First-principles data

hybrid DFT (HSE06) gives neutral interstitial Ag (Ag_{i}) in LaAg8Zn4 (space group C2/m) (cell size N_atoms = 26) a D(E) averaged from about 0.4 eV below to about 0.4 eV above EF of 0.311 states/eV per atom.

hybrid DFT (HSE06) gives a (10-11)-oriented surface of SrMg2As2 (space group P-3m1) (6.8 Å thick) an average nearest-neighbor distance of 2.725 Å, a geometric slab thickness excluding atomic radii of 4.752 Å and a smallest interatomic separation of 2.589 Å.

DFT (r2SCAN) gives the (001) surface of ScZr8 (space group I4/mmm) (6.6 Å film) a D(E) averaged from about 0.2 eV below to about 0.2 eV above EF of 1.870 states/eV per atom.

DFT (r2SCAN) gives P substituting for Te (next to 1 Cd and 3 Hg) in Cd3HgS2Te2 (space group R3m) (1 in 8) (remark: doubtful: the moment doesn't fit the electron count, so bands are partly filled on this k-mesh) a total magnetization of the cell of 0.554 μB and a maximum atom-resolved spin moment of 0.062 μB.